Calculations on oxygen interstitial near the heterointerface of an amorphous Al2O3 film on amorphous InGa3Zn2O8 (0.2 Å deep in amorphous Al2O3 measured from interface 1, +1 state with 1 Ga and 1 O neighbours, -2 state with 2 Ga and 1 Zn neighbours) with HSE (remark: one site in one model; this method missed its lab check; includes rebonding) yield an energy of the vertical +1 → 0 charge transition level measured from the valence band edge of amorphous InGa3Zn2O8 of 3.70 eV, a lattice relaxation energy following the vertical +1 → 0 transition of 1.95 eV and a ΔQ (+1/0) of 8.4 amu^½ Å.